First-principles data

Q: What does PBE+U give for Bi4MnO8 (P6_3mc)?
A: The max. atomic spin moment m_s is 4.490 μB.

Q: What does MACE-MPA-0+D3(BJ) (machine-learned potential) give for W2S3Te (Imm2) (remark: without LO-TO splitting)?
A: The maximum zone-center phonon frequency (no LO-TO splitting) is 424 cm^-1.

Task: estimate the PBE result for Ru2FeSi (Fm-3m).
Answer: frequency of the lowest Γ-point optical mode (negative values denote imaginary frequencies) 217.0 cm^-1

Q: What does PBE give for WGeSi (I4mm) (+0.75% biaxial strain parallel to (001))?
A: The lattice parameter along the a axis is 3.310 Å, the lattice constant c is 8.056 Å, the ρ_calc is 10.71 g/cm3, the mean nearest-neighbour distance is 2.646 Å, the d_min(Ge–first shell) is 2.636 Å and the largest Ge–ligand distance in the first coordination shell is 2.723 Å.

Task: estimate the PET-MAD-S 1.6 (machine-learned potential) result for Zn6S2Se3Te (P3m1).
Answer: B_0 62 GPa

Task: estimate the LDA result for VTiCN (P4/mmm).
Answer: frequency of the lowest Γ-point optical mode (negative values denote imaginary frequencies) 266.1 cm^-1

Q: What does r²SCAN give for BaSrTi2O6 (Cm) (+4.5% biaxial strain parallel to (001)) (remark: without LO-TO splitting)?
A: The maximum zone-center phonon frequency (no LO-TO splitting) is 749 cm^-1.

Q: What does GW (G0W0 from PBE) give for zinc-blende CdS (F-43m) (+1.5% biaxial strain parallel to (111))?
A: The theoretical minimum direct energy gap is 1.808 eV.
In experiments on unstrained CdS (sphalerite, F-43m), the band gap is 2.4 eV.